DFT results

Task: estimate the DD-PBE0 on HSE06 geometries result for the tantalum–aluminum complex (Ta_Hf–Al_Hf) in baddeleyite-type hafnia (charge -1, spin 1/2, about C1 symmetry, nucleus: O with 1 Ta at 2.02 Å and 2 Hf at 2.09 to 2.12 Å, 2.02 Å from the atom with the most spin).
Answer: a_iso(¹⁷O) 3.68 MHz, uniaxial hyperfine constant b of the oxygen-17 nucleus (A∥ = a + 2b) -2.97 MHz, C_Q(¹⁷O) -1.46 MHz and N↑ − N↓ in the atom's Voronoi cell 0.028 electrons